First-principles data

Within r2SCAN, a MoNiP(110) slab (#62) (9.2 Å slab) is found to have a surface energy of 2.0 J/m².
Within r2SCAN, Sn2GeSiO8 (Imm2) is found to have a lattice constant a of 6.420 Å, a lattice constant b of 6.454 Å and a lattice constant c of 5.978 Å.
Hf replacing Pb (6-fold site) in minium (Pb3O4) (1/12 substitution) was studied in HISS, where its theoretical widest gap near the Fermi level equals 2.837 eV and its theoretical gap between filled and empty levels equals 2.837 eV. In experiments on undoped Pb3O4 (red lead, P42/mbc), the band gap is 2.25 eV.
Within HSE06, MoBr2Cl2 (#12) is found to have a net magnetic moment of 0.2 μB per atom.
Within PBEsol, a Mg2Ir2Al(010) slab (#71) (8.3 Å slab) is found to have a surface energy of 2.4 J/m².
Within mBEEF, Cs2AgAuCl2Br4 (#139) is found to have a theoretical smallest direct gap of 1.056 eV.
Within PET-OMAD-S (machine-learned potential), SrRhZnIn (#160) is found to have a volume of 24 Å³ per atom.
HfSn2GeO8 (#65) was studied in HSE06, where its volume equals 11 Å³ per atom.
a CaLa2ZrO6(11-20) slab (#148) (8.9 Å slab) was studied in LDA, where its ionization potential equals 5.6 eV.
Within PBEsol, a La2RuPd(110) slab (#225) (7.5 Å slab) is found to have a work function of 3.2 eV.
Within PBEsol+D3, the (100) surface of Mg2HgZn2Se5 (I-4m2) (4.1 Å film) is found to have an electron affinity of 3.4 eV.
Within PBEsol, a Ba2Sc2Sb2P(100) slab (#139) (12.3 Å slab) is found to have a density of states within about 0.2 eV of the Fermi level of 0.734 states/eV per atom.
Within PBEsol, a Hf2MoSi2(100) slab (#127) (13.2 Å slab) is found to have a density of states within about 0.2 eV of the Fermi level of 0.657 states/eV per atom.
Within r2SCAN, C replacing B in W2NiB2 (#71) (1/14 substitution) is found to have a substitution energy of 2.2 eV.
a SrCa2Zn2Si2(11-20) slab (#166) (6.3 Å slab) was studied in HSE12s, where its density of states within about 0.2 eV of the Fermi level equals 0.460 states/eV per atom.
a PdCuAsO(100) slab (#129) (7.8 Å slab) was studied in LDA (remark: doubtful: it includes the strain energy of another functional's geometry), where its surface energy equals 1.0 J/m².
A neutral Ru interstitial in Y3Ru3Zn8 (#12) (periodic cell with 28 atoms) was studied in SG4, where its density of states within about 0.4 eV of the Fermi level equals 0.599 states/eV per atom.
A neutral vacant O site (site 2 of 2) in Ca2ZnO3 (#71) (periodic cell with 30 atoms) was studied in HSE06, where its theoretical widest gap near the Fermi level equals 2.681 eV and its theoretical gap between filled and empty levels equals 2.681 eV.
Within PBEsol, a neutral vacant Zn site (site 1 of 2) in Mg3Zn4O7 (#44) (supercell size: 28 atoms, reference: pure elements) is found to have a formation energy of 6.0 eV.
A neutral vacant P site (next to 1 Au, 1 P and 2 Pd) in Pd3AuP8 (#148) (periodic cell with 24 atoms) was studied in BEEF-vdW, where its density of states within about 0.4 eV of the Fermi level equals 0.311 states/eV per atom.
Within EAM (force field), Ti2TaCo3 (Imma) is found to have a lowest optical phonon at the zone centre (negative if imaginary) of 89.46 cm⁻¹.
Within LDA, I replacing Te (3-fold site) in α-Bi2Te3 (1/21 substitution) (remark: doubtful: it includes the strain energy of another functional's geometry) is found to have a substitution energy of -0.5 eV.
Within PBEsol, PtRh3Ni2Al6 (I4mm) is found to have a formation energy of -0.9 eV per atom.
Within SG4, Co replacing Ni in MoPtNi4 (#216) (1/16 substitution) is found to have a density of states within about 0.4 eV of the Fermi level of 0.993 states/eV per atom.